{"compound": "YPd3Au2", "space_group": "Cmmm", "method": "r²SCAN", "unscreened free-electron (Drude) plasma energy [eV]": 4.80, "lowest unscreened intraband plasma energy over electric-field directions [eV]": 3.59, "solar absorptance of an opaque sample [%]": 46, "visible light transmittance of a 10 nm film [%]": 27, "bandwidth of hyperbolic dispersion [eV]": 0.00, "interband ε_2 averaged over 800–2500 nm": 21}
{"compound": "trigonal copper niobium sulfide CuNb₂S₄", "space_group": "P3m1, #156", "method": "r²SCAN+rVV10", "unscreened free-electron (Drude) plasma energy [eV]": 2.41, "lowest unscreened intraband plasma energy over electric-field directions [eV]": 0.43, "energy of the lowest plasmon mode [eV]": 0.82, "spectral width of the transmission window above the plasmon [eV]": 0.84, "solar absorptance of an opaque sample [%]": 65, "visible light transmittance of a 10 nm film [%]": 41}
{"compound": "SrAu5", "space_group": "R32", "method": "r²SCAN", "unscreened free-electron (Drude) plasma energy [eV]": 4.59, "lowest unscreened intraband plasma energy over electric-field directions [eV]": 4.19, "−ε_1/ε_2 at 633 nm": 0.88, "solar absorptance of an opaque sample [%]": 35, "visible light transmittance of a 10 nm film [%]": 38, "bandwidth of hyperbolic dispersion [eV]": 0.00}
{"compound": "tetragonal Ca-La-Mg-Ni compound CaLaMg₂Ni", "space_group": "P4/mmm, #123", "method": "r²SCAN", "unscreened free-electron (Drude) plasma energy [eV]": 3.53, "lowest unscreened intraband plasma energy over electric-field directions [eV]": 3.06, "energy of the lowest plasmon mode [eV]": 11.53, "solar absorptance of an opaque sample [%]": 45, "visible light transmittance of a 10 nm film [%]": 29, "bandwidth of hyperbolic dispersion [eV]": 0.00}
{"compound": "In4Ga2Bi", "space_group": "Cmmm", "method": "r²SCAN", "unscreened free-electron (Drude) plasma energy [eV]": 7.26, "lowest unscreened intraband plasma energy over electric-field directions [eV]": 6.62, "energy of the lowest plasmon mode [eV]": 12.11, "−ε_1/ε_2 at 633 nm": 1.0, "solar absorptance of an opaque sample [%]": 18, "visible light transmittance of a 10 nm film [%]": 11}
{"compound": "Fe5Ga3", "space_group": "Cmmm", "method": "r²SCAN", "unscreened free-electron (Drude) plasma energy [eV]": 5.48, "lowest unscreened intraband plasma energy over electric-field directions [eV]": 5.32, "energy of the lowest plasmon mode [eV]": 17.44, "−ε_1/ε_2 at 633 nm": 0.33, "solar absorptance of an opaque sample [%]": 36, "visible light transmittance of a 10 nm film [%]": 27}
{"compound": "tetragonal Ca-La-Y-Co compound CaLa₂YCo", "space_group": "P4/mmm, #123", "method": "r²SCAN", "unscreened free-electron (Drude) plasma energy [eV]": 3.02, "lowest unscreened intraband plasma energy over electric-field directions [eV]": 2.95, "energy of the lowest plasmon mode [eV]": 10.31, "−ε_1/ε_2 at 633 nm": 0.17, "solar absorptance of an opaque sample [%]": 40, "visible light transmittance of a 10 nm film [%]": 28}
{"compound": "AgPd2Se4", "space_group": "Fd-3m", "method": "r²SCAN", "unscreened free-electron (Drude) plasma energy [eV]": 2.63, "energy of the lowest plasmon mode [eV]": 17.74, "solar absorptance of an opaque sample [%]": 49, "visible light transmittance of a 10 nm film [%]": 29, "interband ε_2 averaged over 800–2500 nm": 19}